Simulation summary

HSE06 on r²SCAN+rVV10 geometries gives polar orthorhombic (Pca21) Hf$_{0.5}$Zr$_{0.5}$O$_2$ with Sc on 12.5% of the cation sites and W on 6.25% of the cation sites (stress-free, one SQS (Hf$_{13}$Zr$_{13}$Sc$_4$W$_2$O$_{64}$), homogeneous switching, polar layers become spacers and spacers become polar) (remark: not checked against measurements; may be too low, as this method's own top may lie elsewhere; another path to the same state is lower) a polarisation switching barrier of 14.1 meV per formula unit.